First-principles data

Calculations on Al2RhCo [P4/mmm] with r²SCAN yield an ε′(633 nm) of 0.78 and an imaginary part of the dielectric constant at a wavelength of 633 nm of 17.
Calculations on CdAg2Cs3Cl9 [P-3m1] with r²SCAN+rVV10 yield an ε′(633 nm) of 0.79 and an imaginary part of the dielectric constant at a wavelength of 633 nm of 1.1.
Calculations on Sn3PdY [Cmmm] with r²SCAN yield an ε′(633 nm) of 0.81 and an imaginary part of the dielectric constant at a wavelength of 633 nm of 25.
Calculations on YAg6Al4 [P-6m2] with r²SCAN yield an ε′(633 nm) of -6.5 and an imaginary part of the dielectric constant at a wavelength of 633 nm of 18.
Calculations on SnNi2LaSb [P4/nmm] with r²SCAN yield an ε′(633 nm) of 1.7 and an imaginary part of the dielectric constant at a wavelength of 633 nm of 15.
Calculations on Y10Ge3As3 [P-62m] with r²SCAN yield an ε′(633 nm) of 5.1 and an imaginary part of the dielectric constant at a wavelength of 633 nm of 16.
Calculations on Zr5BiAs2 [I4/mcm] with r²SCAN yield an ε′(633 nm) of -0.76 and an imaginary part of the dielectric constant at a wavelength of 633 nm of 17.
With r²SCAN, we obtain for SrMg4In4 [P42/nmc] an ε′(633 nm) of -16 and an imaginary part of the dielectric constant at a wavelength of 633 nm of 27.
With r²SCAN, we obtain for Co3Ir [Pmmm] an ε′(633 nm) of -8.3 and an imaginary part of the dielectric constant at a wavelength of 633 nm of 26.
Calculations on Pd12La [I4/mmm] with r²SCAN yield an ε′(633 nm) of -6.2 and an imaginary part of the dielectric constant at a wavelength of 633 nm of 20.
With r²SCAN, we obtain for ZnIr2Mg6 [P42/mnm] an ε′(633 nm) of -5.3 and an imaginary part of the dielectric constant at a wavelength of 633 nm of 15.
With r²SCAN, we obtain for PtZr [Pnma] an ε′(633 nm) of 3.9 and an imaginary part of the dielectric constant at a wavelength of 633 nm of 22.
With r²SCAN, we obtain for ZnMg14Si [Amm2] an ε′(633 nm) of -32 and an imaginary part of the dielectric constant at a wavelength of 633 nm of 16.
Calculations on IrNi5 [Cmmm] with r²SCAN yield an ε′(633 nm) of -14 and an imaginary part of the dielectric constant at a wavelength of 633 nm of 26.
Calculations on Cu2Si2AsP3 [C2] with r²SCAN yield an ε′(633 nm) of 0.16 and an imaginary part of the dielectric constant at a wavelength of 633 nm of 3.3.
With r²SCAN, we obtain for Mn4ZnAlC2 [P-6m2] an ε′(633 nm) of 5.2 and an imaginary part of the dielectric constant at a wavelength of 633 nm of 20.
Calculations on Ga2CuSc2 [C2/m] with r²SCAN yield an ε′(633 nm) of -2.8 and an imaginary part of the dielectric constant at a wavelength of 633 nm of 13.
With r²SCAN, we obtain for TiFeNiPt [Pmmm] an ε′(633 nm) of 5.0 and an imaginary part of the dielectric constant at a wavelength of 633 nm of 52.
With r²SCAN, we obtain for IrMn3Zr2 [R-3m] an ε′(633 nm) of 3.0 and an imaginary part of the dielectric constant at a wavelength of 633 nm of 27.
Calculations on In3RhTi4 [P4/mmm] with r²SCAN yield an ε′(633 nm) of 2.1 and an imaginary part of the dielectric constant at a wavelength of 633 nm of 20.
Calculations on cubic perovskite BaRuO3 [Pm-3m] with r²SCAN yield an ε′(633 nm) of 2.7 and an imaginary part of the dielectric constant at a wavelength of 633 nm of 1.4.
With r²SCAN, we obtain for Tl6SeO12 [R-3] an ε′(633 nm) of 6.4 and an imaginary part of the dielectric constant at a wavelength of 633 nm of 2.1.
Calculations on Pt6WMg [Fm-3m] with r²SCAN yield an ε′(633 nm) of 0.92 and an imaginary part of the dielectric constant at a wavelength of 633 nm of 38.
Calculations on Zn10YCa [Pmmm] with r²SCAN yield an ε′(633 nm) of 0.70 and an imaginary part of the dielectric constant at a wavelength of 633 nm of 25.
With r²SCAN, we obtain for Ga3Ag5 [Immm] an ε′(633 nm) of -18 and an imaginary part of the dielectric constant at a wavelength of 633 nm of 18.
With r²SCAN, we obtain for Ga4Rh5Zr [P4/mmm] an ε′(633 nm) of 2.0 and an imaginary part of the dielectric constant at a wavelength of 633 nm of 18.
With r²SCAN, we obtain for PdMg3Sr [Pm-3m] an ε′(633 nm) of -1.6 and an imaginary part of the dielectric constant at a wavelength of 633 nm of 14.
With r²SCAN, we obtain for Sr2CuNiN2 [Pmmm] an ε′(633 nm) of 5.4 and an imaginary part of the dielectric constant at a wavelength of 633 nm of 4.2.
With r²SCAN, we obtain for Nb4GeC2P [P-6m2] an ε′(633 nm) of 2.3 and an imaginary part of the dielectric constant at a wavelength of 633 nm of 20.
With r²SCAN, we obtain for Al2Ca3Ge2 [C2/m] an ε′(633 nm) of 2.9 and an imaginary part of the dielectric constant at a wavelength of 633 nm of 15.
Calculations on Sn2RuMg8 [Immm] with r²SCAN yield an ε′(633 nm) of 9.7 and an imaginary part of the dielectric constant at a wavelength of 633 nm of 35.
Calculations on Bi2ZnPd9 [P4/mmm] with r²SCAN yield an ε′(633 nm) of -4.4 and an imaginary part of the dielectric constant at a wavelength of 633 nm of 37.